Crystal  Method  VBO (TlInS$_2$ relative to CaF$_2$) [eV]  CBO (TlInS$_2$ relative to CaF$_2$) [eV]
hexagonal TlInS$_2$(0001)/α-CaF$_2$(111) stack  r²SCAN+rVV10 with HSE06 band edges  5.50  -3.21